When InSn₂Zn in P4/mmm is calculated with r²SCAN, the minimum Zn–Sn interatomic distance is 2.99 Å and the smallest indium–indium separation d_min is 3.39 Å. When MnPdRhSc in F4̄3m is calculated with r²SCAN, the mean Bader effective charge QB of Sc is 1.61 e, the mean Bader effective charge QB of Mn is 0.68 e, the mean Bader effective charge QB of Rh is -1.22 e and the mean Bader effective charge QB of Pd is -1.07 e.